crystal & space group & case & functional & result \\
\hline
α-Al$_{2}$O$_{3}$ & R$\bar{3}$c, #167 & C$_{\mathrm{O}}$–Mg$_{\mathrm{Al}}$, charge state 0, total spin 1/2, approximate point group C1 & PBEsol on HSE06 geometries & total spin population on the Al atoms 0.08 electrons; total spin population on the C atoms 0.66 electrons; total spin population on the Mg atoms 0.03 electrons; total spin population on the O atoms 0.24 electrons \\
c-In$_{2}$O$_{3}$ & - & Al$_{\mathrm{In}}$–Ga$_{\mathrm{In}}$, charge state +1, total spin 1/2, In sites with CN = 6 (avg. In–O 2.18 Å) and CN = 6 (avg. 2.19 Å), point group ≈ C1 & HSE06 & total spin population on the Al atoms -0.01 electrons; total spin population on the Ga atoms -0.01 electrons; total spin population on the In atoms -0.01 electrons; total spin population on the O atoms 1.03 electrons \\
4H-SiC & P63mc & Al on Si's site next to Sc on Si's site, 4H polytype, charge -1, spin 1/2, on the hexagonal site of Si and the quasi-cubic site of Si, about Cs symmetry & PBEsol on HSE06 geometries & total spin population on the Al atoms 0.01 electrons; total spin population on the C atoms 0.84 electrons; total spin population on the Sc atoms 0.10 electrons; total spin population on the Si atoms 0.06 electrons \\
2H-AlN & - & Ga$_{\mathrm{Al}}$–Zr$_{\mathrm{Al}}$, 0 charge state, S = 1/2, symmetry close to Cs & r2SCAN on HSE06 geometries & total spin population on the Al atoms 0.16 electrons; total spin population on the Ga atoms 0.01 electrons; total spin population on the N atoms 0.23 electrons; total spin population on the Zr atoms 0.59 electrons \\